At the ωB97M-V//ωB97X-D3(BJ) level, the gas-phase ion-pair formation e⁻ + 2-C4F6 → CF3CC⁻ + CF3⁺ + e⁻ (parent molecule: hexafluoro-2-butyne) (remark: not checked against measurements) shows a minimum energy thermochemically required for the reaction at 0 K of 10.23 eV.
According to DFT-r2SCAN, an Cu vacancy in the (331) surface of fcc Cu (unreconstructed surface) (remark: not checked against measurements) has an effective attempt frequency ν* (Vineyard) for migration along [$\bar{1}$10] of 7.2 THz and an unstable-mode frequency at the saddle point, [$\bar{1}$10] hop (magnitude) of 2.4 THz.
According to PBEsol on HSE06 geometries, Ge on N's site in wurtzite AlN (P63mc) (charge +2, spin 3/2, about C3v symmetry, nucleus: Al with 4 N at 1.85 to 1.94 Å and 1 Al at 2.61 Å, 4.63 Å from the atom with the most spin, mean of 3 alike) (remark: the sign means little, as η is near 1) has a ²⁷Al quadrupolar coupling constant of -7.58 MHz.
According to harmonic transition-state theory on RPBE//rev-vdW-DF2, the reaction Ru(cyclo[CCHCHCHCH])(Cp)* → Ru(Cp)* + cyclo[CCHCHCHCH]* on Ru(10-11) has a decadic logarithm of the forward rate coefficient in s⁻¹ at 200 °C of 6.2, a decadic logarithm of the forward rate coefficient in s⁻¹ at 300 °C of 7.4, a decadic logarithm of the forward rate coefficient in s⁻¹ at 400 °C of 8.2 and a lg(k$_{rev}$/s⁻¹) at 300 °C, site-normalised, unit coverages of 5.8.
At the DFT-HSE06 level, H on As's site in zinc-blende GaAs (F-43m) (charge +2, H relaxed off the site) (remark: rough, as an atom is too loosely held to be harmonic) shows a smallest eigenvalue of the on-site force-constant matrix of H of 1.0 eV/Å², an intermediate principal value of the onsite force-constant tensor Φ$_{ii}$ of the hydrogen atom of 1.0 eV/Å² and an on-site force constant of H along the stiffest direction of 10.1 eV/Å².
According to rev-vdW-DF2//r2SCAN+rVV10, the reaction SiH2Cl* + H* → SiH2* + HCl(g) (elimination from an adsorbed fragment; the group's Cl leaves with the other site's H) at an atom of a step's edge and the lower terrace's nearest (C-SiH2Cl and Si-H) on bilayer-stepped 4H-SiC(0001), otherwise H-saturated (2.62 nm² surface cell) (remark: not checked against measurements; the reference surface relaxed to a lower form) has a forward activation energy of 2.26 eV and an energy barrier of the reverse surface reaction, from adsorbed products of 1.00 eV.
According to PBEsol (partly with r2SCAN force constants) + T-matrix and Boltzmann transport, As substituting for N in β-silicon nitride (N Wyckoff site 6h, +2 charge state, As displaced into a vacancy-interstitial-like configuration, defect density 1 × 10²⁰ cm⁻³, without phonon-carrier scattering) (remark: the same calculation in r2SCAN missed its lab check on dopants that give free carriers; the defect's scattering is probably a little low; this method makes the pure crystal's conductivity far too high) has a phonon thermal conductivity normal to the c-axis at room temperature of 39.2 W/mK and a κ$_{ph}$(300 K) along c of 64.7 W/mK.
According to HSE06 at r2SCAN's lattice, C substituting for Al adjacent to a vacant O site in α-aluminum oxide (charge state +3, C1 symmetry) has a ⟨d(C–O)⟩ over 3 O neighbors of the defect C of 1.286 Å.
At the LAK + Boltzmann transport with a constant mean free path level, SrPtIn$_2$ (Cmcm, #63) (crystal structure from r2SCAN, cell edges a, c, b in order of increasing length) (remark: not checked against measurements) shows a transverse ordinary magnetoresistance Δρ/ρ$_0$ (three-axis mean, B × mean free path = 100 T·nm) of 1.6 %, a transverse ordinary magnetoresistance Δρ/ρ$_0$ (three-axis mean, B × mean free path = 1000 T·nm) of 45 %, a longitudinal orbital MR (three-axis average, field × mean free path = 100 T nm) of 0.51 % and a longitudinal orbital MR (three-axis average, field × mean free path = 1000 T nm) of 14 %.
At the B2GP-PLYP-D3(BJ)//ωB97X-D3(BJ) level, dissociative electron ionisation of an isolated MnBr$_3$ molecule giving neutral MnBr$_2$, Br⁺ and 2 outgoing electrons (remark: not checked against measurements) shows a minimum energy thermochemically required for the reaction at 0 K of 12.62 eV.
At the LAK ΔSCF on r2SCAN geometries level, an O atom (of a hydroxyl; neighbours Ga at 1.92 Å (which has 4 O), Ga at 2.12 Å (5 O), Zn at 2.28 Å (5 O); H at 1.014 Å; 1.01 Å from the defect) at interstitial H (charge -1; as a hydroxyl; nearest metals Ga at 2.5 Å, Ga at 2.6 Å, Zn at 2.6 Å, In at 2.7 Å and Ga at 2.8 Å) in amorphous InGaZnO4 (cooled at 270 K/ps) (remark: a learned potential made the glass; it may ionize in a larger cell; metals trap two of the electrons, and in HSE06 such forms are almost never as stable as charge +1; includes a lasting rearrangement of the glass; without the cell's charged background, about 0.2 eV higher per unit of positive charge) shows an O 1s BE shift vs. mean O BE of the defect-free film of 2.21 eV.
At the transition-state theory with Eckart tunneling on CCSD(T)//ωB97X-D3(BJ) level, the gas-phase abstraction MoOCl3 + CH3 → MoOCl2 + CH3Cl (remark: not checked against measurements; its basis overbinds saddles with such heavy atoms, so the barrier is probably too low) shows a log10 k at 100 °C (high-pressure limit, k in cm³ molecule⁻¹ s⁻¹) of -18.6, a log10 k at 200 °C (high-pressure limit, k in cm³ molecule⁻¹ s⁻¹) of -17.4, a log10 k at 300 °C (high-pressure limit, k in cm³ molecule⁻¹ s⁻¹) of -16.7 and a log10 k at 400 °C (high-pressure limit, k in cm³ molecule⁻¹ s⁻¹) of -16.1.
According to scalar-relativistic PBE0, an isolated pair of neutral Cl and Zn atoms (lowest electronic state found, relative to the separate atoms) (remark: not checked against measurements) has a potential energy of interaction with the atoms 0.2 Å apart of 9609.7 eV, a potential energy of interaction with the atoms 0.25 Å apart of 5976.6 eV, a potential energy of interaction with the atoms 0.3 Å apart of 3854.0 eV, a potential energy of interaction with the atoms 0.35 Å apart of 2589.8 eV, a potential energy of interaction with the atoms 0.4 Å apart of 1816.6 eV and a potential energy of interaction with the atoms 0.45 Å apart of 1324.6 eV.
According to rev-vdW-DF2, TiI4* + Al* → TiI3* + AlI* on Al-terminated Al3Ti(110) has a TS Ti···I distance (bond cleavage) of 4.49 Å, an I-Al separation at the saddle point for the nascent bond of 3.20 Å, an imaginary frequency of the transition state (magnitude, rigid slab) of 34 1/cm, a net QTAIM charge on the adsorbate in the transition state of -1.24 e and an E$_{ZPE}$(TS) − E$_{ZPE}$(IS) of -0.01 eV.
According to ωB97M-V//ωB97X-D3(BJ), gaseous MnH(CO)3 (name: tricarbonylhydridomanganese) (remark: a ground state's spin is unsure) has a triplet-to-singlet electronic energy change of 0.25 eV and an electronic energy of the S = 2 state relative to the S = 1 state of 0.36 eV.
At the B2GP-PLYP-D3(BJ)//ωB97X-D3(BJ) level, the gas-phase dissociative ionization e⁻ + AlH2(hmds) → AlH(hmds)⁺ (rearranged) + H + 2 e⁻ (hmds: bis(trimethylsilyl)amido) (remark: not checked against measurements) shows a minimum energy thermochemically required for the reaction at 0 K of 9.14 eV.
At the r2SCAN with HSE06 band edges level, P substituting for Ti in anatase titania (I4$_1$/amd, #141) (under the most favourable growth conditions for the dopant, Δμ_P = 0 eV and Δμ_Ti = -3.21 eV relative to the elemental phases) (remark: not checked against measurements) shows an E$_f$(q = +1, E$_F$ = E$_{VBM}$) of -1.35 eV, an E$_f$(q = -1, E$_F$ = E$_{VBM}$) of 6.59 eV and a formation energy (E$_F$ = E$_g$/2) of 0.46 eV.
According to r2SCAN+rVV10, wurtzite GaN co-doped with Zn (8.33% of cation sites) and Si (8.33% of cation sites) ((0001) film, -2% epitaxial strain, one Ga$_{40}$Zn$_4$Si$_4$N$_{48}$ SQS supercell, single-domain state) (remark: not checked against measurements) has a piezoelectric tensor element e33 of 0.52 C/m2, a piezoelectric tensor element e31 of -0.65 C/m2, a piezoelectric tensor element e15 of -0.41 C/m2 and an effective piezoelectric stress coefficient e$_{31}$,f of a clamped film of -0.78 C/m2.
According to r2SCAN ΔSCF on r2SCAN+rVV10 geometries, a C atom (bonded to 3 H and C) of intact adsorbed EtOH on clean ($\bar{1}$11) face of ZrO$_2$ in the monoclinic phase (adsorption density 0.75 nm⁻²) (remark: not checked against measurements) has a core-level C 1s binding-energy shift (relative to C bonded to 3 H and C in gaseous EtOH) of -0.35 eV, an initial-state part of the C 1s shift (relative to C bonded to 3 H and C in gaseous EtOH) of 0.89 eV and a final-state (screening) part of the C 1s shift (relative to C bonded to 3 H and C in gaseous EtOH) of -1.24 eV.
At the optB88-vdW//rev-vdW-DF2 level, dissociation of adsorbed HCl into Cl* and H* on Rh(111) at a Cl precoverage of 4.0 nm⁻² (surface cell area 1.01 nm²) (remark: the same calculation in rev-vdW-DF2 missed its lab check on clean surfaces' barriers; any barrier to entering the layer is left out; the saddle is mainly another motion than the bond's breaking) shows an energy of the activated complex relative to the reactant in the gas phase of -0.30 eV.
According to r2SCAN+rVV10 in VASP, CO adsorbate on a hydroxylated monoclinic HfO$_2$($\bar{1}$11) surface with terminal and bridging OH coverages of 2.3 and 2.3 per nm², respectively (molecular adsorption, coverage 0.76 nm⁻²) (remark: not checked against measurements) has an electronic adsorption energy ΔE$_{ads}$, exothermic negative of -0.65 eV.
According to r2SCAN+rVV10, C$_2$H$_6$ on an otherwise clean W(110) surface (molecular adsorption, coverage 0.88 nm⁻²) (remark: this method missed its lab check) has an electronic adsorption energy ΔE$_{ads}$, exothermic negative of -0.32 eV.
At the PBEsol + non-self-consistent spin-orbit coupling on rescaled r2SCAN geometries level, an unsupported (100) film with a thickness of 1.71 nm, made of PtAl (P2$_1$3, #198) (14 atomic layers, both surfaces Al/Pt-terminated and cut 0.92 Å above the next Al/Pt plane, T = 300 K, transport along the lower-conductivity in-plane <100> direction) (remark: not checked against measurements) shows a ballistic conductance per unit width G/W of 4.58 G₀/nm, an area-normalized ballistic conductance of 0.208 ×10¹⁵ S/m², an area-normalized ballistic conductance relative to bulk of 1.05 and a CRTA conductivity divided by the bulk value at identical τ of 0.984.
At the HSE06 ΔSCF level, an O atom (bonded to 2 Si at 1.64 to 1.68 Å with an angle of 126°; 2.7 Å from the defect's centre; 1.8 Å into the amorphous SiO2 from the SiO2/HfO2 interface nearest the channel's lower face) at an O vacancy (charge 0; 1.3 Å into the amorphous SiO2 from the Si/SiO2 interface at the channel's lower face) in a stack of HfO$_2$/SiO$_2$ gate stack on Si(001) (remark: atoms' shifts narrowly missed their lab check; one small model of the interface) shows a ΔBE of O 1s (reference: mean line inside the a-SiO$_2$ on top of the channel, defect absent) of -0.11 eV.
According to DFT-HSE06, the Σ3 (112)[1-10] symmetric tilt grain boundary in diamond-cubic Si (remark: from thin grains and few k-points, so it can be tenths of an eV off; a lower structure may exist; the cell has a built-in field) has a theoretical bandgap of 1.49 eV, a highest occupied level relative to the bulk valence band maximum of -0.16 eV and a lowest unoccupied level with respect to the bulk conduction band bottom of 0.19 eV.
According to LAK on r2SCAN geometries, an O atom (bonded to 2 In and 1 Ga at 1.79 to 2.20 Å) in amorphous In-Ga-Zn-O (In:Ga:Zn = 1:2:1) (defect-free, melt-quenched sample 1) (remark: such values missed their lab check; a learned potential made the glass) has a ¹⁷O C_Q of 5.25 MHz.
At the r2SCAN+rVV10 level, a short-circuited IrAl/KNbO$_3$/IrAl (001) heterostructure with Ir-terminated IrAl and with KNbO$_3$ in the tetragonal P4mm phase (film: 17 cation layers, termination: NbO$_2$, electrodes: IrAl (CsCl prototype) strained to the film, model: abrupt single-domain, layer order: interface to interface in the direction of P) (remark: not checked against measurements; the electrode is strained by up to 6.1%) shows a mean QTAIM charge of the cations in cation plane 7 of 2.86 e, a mean QTAIM charge of the cations in cation plane 8 of 0.83 e, a mean QTAIM charge of the cations in cation plane 9 of 2.86 e, a mean QTAIM charge of the cations in cation plane 10 of 0.83 e, a mean QTAIM charge of the cations in cation plane 11 of 2.86 e and a mean QTAIM charge of the cations in cation plane 12 of 0.83 e.
At the DFT-r2SCAN level, a Zn atom (neighbours O at 1.92, 1.96, 2.03 and 2.49 Å; nearest metal Ga at 2.82 Å; 1.78 Å from the defect) at an O vacancy (charge +1; the missing O was bonded to 1 In, 1 Ga and 2 Zn; nearest metals Ga at 1.6 Å, Zn at 1.8 Å, In at 2.6 Å, Zn at 2.8 Å and Ga at 3.4 Å) in amorphous In-Ga-Zn oxide (In:Ga:Zn = 1:3:2) (remark: a learned potential made the glass; this form is never the stable one in HSE06) shows a local s spin magnetization inside the PAW sphere of 0.018 electrons, a p-orbital spin population in the atom's PAW sphere of 0.022 electrons and a d-orbital spin population in the atom's PAW sphere of 0.010 electrons.
At the DFT-r2SCAN level, a Ga atom (bonded to 6 O; 3.27 Å from the defect) at an O vacancy holding two H (charge +2; as one H on metal and a hydroxyl; the missing O was bonded to 3 Ga; nearest metals Ga at 1.8 Å, Ga at 1.8 Å, Ga at 2.6 Å, Ga at 3.1 Å and Ga at 3.5 Å) in Ga$_2$O$_3$ (amorphous) (remark: not checked against measurements; a learned potential made the glass; without the cell's charged background, about 0.2 eV higher per unit of positive charge; with the core hole its sign may differ) shows a Ga 1s binding energy shift without final-state effects, relative to the Ga average in the defect-free film of -0.30 eV and a ΔE$_B$(Ga 1s, initial state) with respect to the same site in the defect-free cell of 0.22 eV.
At the scalar-relativistic r2SCAN level, the H–Ba pair (neutral atoms, isolated) (screened-to-unscreened ratio of the internuclear potential, for the lowest state found) (remark: not checked against measurements) shows a Coulomb screening factor for atoms 0.05 Å apart of 0.644, a Coulomb screening factor for atoms 0.07 Å apart of 0.562, a Coulomb screening factor for atoms 0.1 Å apart of 0.466, a Coulomb screening factor for atoms 0.125 Å apart of 0.405, a Coulomb screening factor for atoms 0.15 Å apart of 0.357 and a Coulomb screening factor for atoms 0.2 Å apart of 0.286.
According to DFT-r2SCAN, H at an interstitial site in amorphous In-Zn oxide (In:Zn = 1:3 at. ratio) (charge -1, hydroxyl O bonded to Zn at 1.97, 1.99 and 2.02 Å, next O at 1.49 Å from H) (remark: a learned potential made the glass; this method's wavenumbers just missed their lab check) has a harmonic O–H stretch wavenumber of 2727 1/cm, a bond length d(O-H) of 1.014 Å and a Bader charge on H of 0.62 e.
According to r2SCAN+rVV10, polar orthorhombic (Pca21) Hf0.5Zr0.5O2 (clamped to the polar phase's (111) plane at 0% biaxial strain, in its own lowest orientation, one quasi-random Hf16Zr16O64 cell) has a Hf effective coordination number of 6.8, an average bond distance of Hf to its bonded neighbors of 2.133 Å, a Zr effective coordination number of 6.8, an average bond distance of Zr to its bonded neighbors of 2.145 Å, an O effective coordination number of 3.4 and an average bond distance of O to its bonded neighbors of 2.138 Å.